InSb (F-43m), antiphase boundary on (110), after sliding sideways from the ideal structure, repeated every 30 Å by TASK on r²SCAN geometries (remark: not checked against measurements) => theoretical band gap of the perfect crystal 0.391 eV
cubic BeSe (F-43m, No. 216), CTB on (111), twinned by rotation, not reflection, boundary recurring every 36 Å by HSE06 on r²SCAN geometries (remark: not checked against measurements) => theoretical band gap of the perfect crystal 3.487 eV
cubic ZnS (F-43m, No. 216), shifted (110) antiphase boundary, with a lateral rigid-body shift off the ideal structure, periodically repeated every 31 Å by TASK on r²SCAN geometries (remark: not checked against measurements) => theoretical band gap of the perfect crystal 3.892 eV
cubic AlAs (F-43m, No. 216), ISF lying in the (111) plane, with a periodicity of 46 Å by HSE06 on r²SCAN geometries => theoretical band gap of the perfect crystal 2.088 eV
hexagonal GaP (P63mc, No. 186), Holt-type inversion domain boundary on (10-10), with a lateral rigid-body shift off the ideal structure, periodically repeated every 30 Å by r2SCAN (remark: not checked against measurements) => theoretical band gap of the perfect crystal 1.741 eV
cubic GaSb (F-43m, No. 216), ISF lying in the (111) plane, ε∥ = +2% (biaxial, in-plane, tension positive), repeat distance 49 Å by HSE06 on r²SCAN geometries (remark: not checked against measurements; the cell has little or no gap) => theoretical band gap of the perfect crystal 0.399 eV
cubic GaAs (F-43m, No. 216), ISF lying in the (111) plane, with a periodicity of 46 Å by TASK on r²SCAN geometries (remark: not checked against measurements) => theoretical band gap of the perfect crystal 1.666 eV
hexagonal CdSe (P63mc, No. 186), (11-20) PSF, 1/2[1-101] shift, periodic faults 31 Å apart by TASK on r²SCAN geometries (remark: not checked against measurements) => theoretical band gap of the perfect crystal 2.112 eV